Calculated properties

Compound; System; Theory; Remark; QCC C_Q for In-115 [MHz]
amorphous-phase InGaZnO4; In atom (bonded to 6 O at 2.09 to 2.38 Å), non-defective cell, melt-quench realization 5; LAK on r2SCAN geometries; "such values missed their lab check, which had only other elements; a learned potential made the glass"; 268